Calculated properties

compound  symmetry  case  theory  result
KSbN2  Fd-3m  -  r²SCAN  50th-percentile optical transition energy 5.671 eV
BiLuO2  R-3m, rhombohedral  -  r²SCAN  unit-cell parameter a 3.434 angstrom; cell length c 20.71 angstrom; calculated density 9.794 g/cc; ⟨d_NN⟩ 2.285 angstrom
AlGa3P3As  Pmm2, orthorhombic  -  TASK  calculated bandgap energy 2.3 eV
Sn3Se4Te2  P3m1, trigonal  at a pressure of 3 GPa  LDA  near-Fermi-level density of states (DOS, window half-width ≈ 0.2 eV) 0.439 states/eV per atom